First-principles data

At the GGA-PBEsol level, ordered GaTe₀.₅S₂.₅ (P1, triclinic) shows a B_0 of 20 GPa.
At the r2SCAN meta-GGA level, Sc₂HfN (Immm, orthorhombic) (+2.4% biaxial strain in the (001) plane, other dimensions held) shows a mean density of states in a window of roughly ±0.2 eV centred on E_F of 0.715 states/eV per atom, a mean carrier speed at the Fermi energy of 2.818 10⁵ m/s, a strain energy per atom of 19.01 meV/atom and a direction-averaged in-plane stress σ_ip (positive for tension) of 6.795 GPa.
According to GGA-PBEsol, CdHgZn₂Se₄ (P3m1, trigonal) (+4.5% shear strain between [11-20] and [1-100]) has a lowest zone-centre optic mode frequency (negative when imaginary) of 21.29 cm-1.
At the r2SCAN-L level, Zr6PdSb (Pm-3) shows a mean density of states in a window of roughly ±0.2 eV centred on E_F of 0.863 states/eV per atom.
According to r2SCAN meta-GGA, molybdenum trisulphide (Imma, orthorhombic) has a longest Mo bond length in the first coordination shell of 2.401 Å.
At the optB88-vdW level, LaZn₃ (P6₃/mmc, hexagonal) shows a calculated E_gap of 0.00 eV.
At the revTPSS level, SrAg₂Se₂ (P3̄m1, trigonal) shows a conduction-band effective mass of 0.10 m0.
According to r2SCAN meta-GGA, LaIrNi (Imma) has a formation energy from the elements of -0.57 eV atom⁻¹.
According to PET-OMAD-S (machine-learned potential), Pt2ZnCu5 (I4/mmm) has an elastic constant C44 of 85.64 GPa, a polycrystalline Poisson's ratio ν (Hill average) of 0.350, a v_L (polycrystal) of 4.530 km/s, a v_t (polycrystal) of 2.176 km/s and a θ_D from elastic constants of 314.0 K.
At the PET-MAD-S 1.6 (machine-learned potential) level, Cd₃Zn₂STe₄ (Cm, monoclinic) (-2.4% biaxial strain in the (010) plane) shows a strain energy per atom of 8.245 meV/atom and a direction-averaged in-plane stress σ_ip (positive for tension) of -1.865 GPa.
According to HISS, Al₃N₂P (I4̄m2, tetragonal) has a cell volume per atom of 13.0 A^3/atom.
At the HSE06 hybrid DFT level, titanium trialuminide (Pm3̄m, cubic) (on the lattice of TiRu3) shows a lowest zone-centre optic mode frequency (negative when imaginary) of 320.3 cm-1.